Computed values

Compound & Space group & Method & Result \\
\hline
YNb$_2$Al$_4$ & No. 139 & DFT (r2SCAN) & density 4.90 g/cm3; cohesive energy of the solid 4.96 eV/atom; density of states at the Fermi level 0.436 per eV per atom \\
Sb$_2$Si$_2$As$_8$Te$_3$Se$_3$ & No. 1 & r2SCAN+rVV10 & density 4.83 g/cm3; cohesive energy of the solid 3.19 eV/atom \\
BiCu$_{16}$Hg$_8$Si$_7$Te$_{31}$I & No. 8 & HSEsol & density 6.66 g/cm3; formation energy with respect to competing phases 17 meV per atom \\
In$_7$Cl$_9$ & No. 205 & r2SCAN+rVV10 & density 4.26 g/cm3; formation energy with respect to competing phases -13 meV per atom; cohesive energy of the solid 3.03 eV/atom \\
K$_2$Li$_4$SrGe$_8$Si$_{16}$P$_{24}$ & No. 83 & DFT (r2SCAN) & density 2.70 g/cm3; formation energy with respect to competing phases 47 meV per atom; cohesive energy of the solid 3.88 eV/atom \\
SrBiO$_3$ & No. 14 & DFT (r2SCAN) & density 7.39 g/cm3; formation energy with respect to competing phases -3 meV per atom; cohesive energy of the solid 4.52 eV/atom \\
Ho$_3$Er$_3$Ta$_4$B$_{20}$ & No. 191 & r2SCAN+rVV10 & density 10.30 g/cm3; formation energy with respect to competing phases 4 meV per atom; density of states at the Fermi level 0.14 per eV per atom \\
Li6MgHf2Zr2N8 & R-3m & DFT (r2SCAN) & density 6.10 g/cm3; formation energy with respect to competing phases 8 meV per atom; cohesive energy of the solid 5.28 eV/atom \\